{"compound": "ScWC2", "space_group": "P63/mmc", "method": "DFT (r2SCAN)", "theoretical density [g cm⁻³]": 9.47, "energy above the convex hull of competing phases [meV/atom]": -28, "E_coh per atom [eV per atom]": 7.29, "D(E_F) [per eV per atom]": 0.40}
{"compound": "ReHf (110) surface", "space_group": "Pm-3m, no. 221", "method": "DFT-PBEsol", "specific surface energy [J/m2]": 2.79}
{"compound": "ZrAg3O4", "space_group": "C2/m, no. 12", "system": "neutral O vacancy, O-rich conditions", "method": "DFT (r2SCAN)", "formation energy [eV]": 1.38}
{"compound": "Ru4Pb3O13", "space_group": "Pmma, no. 51", "method": "hybrid DFT (HSE06)", "calculated minimum direct energy gap [eV]": 0.05}
{"compound": "PbO", "space_group": "I4/mmm", "method": "r2SCAN+rVV10 for the defects, against the other code's G0W0 band edges", "p-type doping limit above the G0W0 VBM [eV]": 0.70, "depth of the n-type pinning level below the G₀W₀ quasiparticle CBM [eV]": -0.20}
{"compound": "Sc5As2Se", "space_group": "P4/nmm, no. 129", "method": "DFT (r2SCAN)", "remark": "the magnetic order is undecided", "net magnetization [μB/atom]": 0.09}
{"compound": "CsInTe2", "space_group": "C2/c", "method": "r2SCAN+rVV10", "net magnetization [μB/atom]": 0.00}
{"compound": "Be2InNb6O11", "space_group": "P-3m1", "method": "DFT (r2SCAN)", "theoretical density [g cm⁻³]": 5.14, "energy above the convex hull of competing phases [meV/atom]": 164, "E_coh per atom [eV per atom]": 6.36, "D(E_F) [per eV per atom]": 0.25}
{"compound": "Nb7TaLi8O24", "space_group": "R3, no. 146", "method": "hybrid DFT (HSE06)", "calculated VBM–CBM gap [eV]": 5.04}
{"compound": "TlHfO5As", "space_group": "Pna21, no. 33", "method": "DFT (r2SCAN)", "net magnetization [μB/atom]": 0.00}
{"compound": "BeSi4O9", "space_group": "Aem2, no. 39", "method": "HSE06 with spin-orbit coupling where it matters, at 300 K", "density of states effective mass for electrons m_de with the HSE06 hybrid functional [mₑ]": 0.52}
{"compound": "NaHg2AlTe4", "space_group": "I-42m", "system": "face: (0 0 1)", "method": "r2SCAN+rVV10", "remark": "with most of the surface rearranged", "area fraction of {001} facets in the Wulff shape [%]": 30}